{"formula": "tetragonal Zr2Pd9Ga", "sg": "P4/mmm", "case": "Hf_Zr, 1/4 substitution", "xc": "DFT-PBEsol", "substitutional energy [eV]": -0.15}
{"formula": "monoclinic CsTlTeSe2", "sg": "C2/m", "xc": "DFT-r2SCAN", "formation energy [eV/atom]": -0.63}